Calculated properties

PbFCl-type CaBrF (space group P4/nmm)
functional: vdW-DF3-opt2
magnetization M: 0.0 μB/atom

NbP3O10 (space group P1, triclinic)
functional: DFT (r2SCAN)
E_f: -2.3 eV per atom

MoTc (space group Pm-3m)
functional: DFT (r2SCAN)
mean atomic volume: 15 Å3/atom

ScAcO3 (space group Pnma, orthorhombic)
functional: hybrid DFT (HSE06)
computed Eg (direct): 5.78 eV

Cr2AgYO8 (space group I-4, tetragonal)
functional: DFT (r2SCAN)
magnetization M: 0.0 μB/atom

PtCa3 (space group P6_322, hexagonal)
functional: r2SCAN, from the optical spectrum
intraband plasma energy ħω_p: 1.77 eV

PdMgLiSb (space group F-43m, cubic)
functional: DFT (r2SCAN)
E_f: -0.6 eV per atom

LuMo6S8 (space group R-3)
functional: DFT (r2SCAN)
fraction of incident solar radiation absorbed by a flat surface: 60 %
localised surface plasmon Q factor (−ε1/ε2) for 633 nm light: 0.00
optical reflectance for 633 nm light: 47 %
visible light transmission (VLT) at 10 nm film thickness: 24 %
polarization contrast in reflectance at 633 nm: 5 points
principal plasma energy ratio ħω_p,mid/ħω_p,max: 0.45

AlReSi (space group Cm, monoclinic)
functional: r2SCAN+rVV10
mh* along the heaviest direction: 19.67 m0
VB1–VB2 splitting at the VBM: 1.00 eV
closest approach in energy of the next band to the lowest conduction band in the vicinity of the CBM: 0.93 eV
closest approach in energy of the top valence band to the next lower band around the VBM: 0.90 eV
averaged effective mass of the heavier carrier type (electron or hole): 0.51 m0
e–h directional contrast: 35.8

In3Cu2Si6As9 (space group P1, triclinic)
functional: hybrid DFT (HSE06)
E_f: -0.2 eV per atom

Rb2NaCuS2 (space group Ibam)
functional: r2SCAN+rVV10
E_f: -1.0 eV per atom

TiSrLi2O4 (space group I-42m, tetragonal)
functional: DFT (r2SCAN)
remark: without LO-TO splitting
ω_max(Γ): 722 cm^-1

La3Pd3Sb4 (space group I-43d)
functional: a learned potential, Reuss's bound at 300 K, on a structure that the potential relaxed and DFT didn't
Reuss-averaged bulk modulus BR at 300 K (ML potential): 82.7 GPa

calcite-type GaBO3 (space group R-3c)
functional: HSE06, of the electrons alone, at long wavelengths
birefringence: 0.087
refractive index (RI): 1.832

tritin octafluoride (Sn3F8) (space group P2_1/c, monoclinic)
functional: rev-vdW-DF2
crystal density: 4.82 g/cc
E_compound − E_competing phases: 13 meV per atom

Ir3ScB (space group Pm-3m, cubic)
functional: DFT (r2SCAN)
magnetization M: 0.0 μB/atom